crystal	symmetry	case	theory	remark	result
RhZnSb	F-43m	neutral Rh vacancy, 24-atom cell	optB88-vdW	-	N(E) within ~0.4 eV of EF 0.555 states/eV per atom
L11 PtCu	-	Cd_Pt defect, 12.5% Cd-doped	r2SCAN+SOC	-	N(E) within ~0.4 eV of EF 0.479 states/eV per atom
IrCoNi2Al4	R-3m	-	r2SCAN meta-GGA	-	N(E) within ~0.4 eV of EF 0.359 states/eV per atom; degree of spin polarisation around EF -18.25 %; maximum local spin moment 1.263 μ_B
Ti4NbAl11	P4mm	V_Ti^0 defect (site 4 of 4), 64-atom host supercell	DFT (PBEsol)	-	N(E) within ~0.4 eV of EF 0.423 states/eV per atom
SrLa5In4	P4/mmm	-	optPBE-vdW	-	N(E) within ~0.4 eV of EF 1.127 states/eV per atom
Ta5Ru6Pt	Immm	-	r2SCAN+SOC	-	N(E) within ~0.4 eV of EF 0.534 states/eV per atom
V3Mo5N8	P2/m	Vac_N^0 defect (site 3 of 4), 32-atom host supercell	DFT (PBEsol)	-	N(E) within ~0.4 eV of EF 0.436 states/eV per atom
Ni3C	R-3c	Cl substituting for C, 12.5% Cl	PBEsol+U	-	N(E) within ~0.4 eV of EF 0.402 states/eV per atom
Mg5Sb	Cmmm	Mn_Mg defect (site 2 of 3), site fraction 1/30	DFT (PBEsol)	-	N(E) within ~0.4 eV of EF 0.423 states/eV per atom; degree of spin polarisation around EF -4.50 %; total spin magnetic moment of the cell 3.59 μ_B; maximum local spin moment 3.755 μ_B
Yb3Pd4	R-3	-	HSE06 hybrid DFT	-	N(E) within ~0.4 eV of EF 0.596 states/eV per atom
1T-niobium disulfide	-	-	GFN1-xTB (tight binding)	doubtful: it relaxed to a cell whose proportions differ from the given one's by over 8%	N(E) within ~0.4 eV of EF 0.945 states/eV per atom
Sr2Au6AgZn	C2/m	V_Sr^0 defect, 30-atom host supercell	r2SCAN meta-GGA	-	N(E) within ~0.4 eV of EF 0.325 states/eV per atom
Ca2Pt3CuGa4	P-4m2	-	r2SCAN meta-GGA	-	N(E) within ~0.4 eV of EF 0.462 states/eV per atom
Hf5TiN6	P-6m2	-	r2SCAN meta-GGA	-	N(E) within ~0.4 eV of EF 0.242 states/eV per atom
Ni8Cu3	C2/m	-	optPBE-vdW	-	N(E) within ~0.4 eV of EF 1.416 states/eV per atom; degree of spin polarisation around EF -45.27 %; maximum local spin moment 0.559 μ_B
LaGa3	P63/mmc	V_La^0 defect, 24-atom host supercell	vdW-DF3-opt2	-	N(E) within ~0.4 eV of EF 0.433 states/eV per atom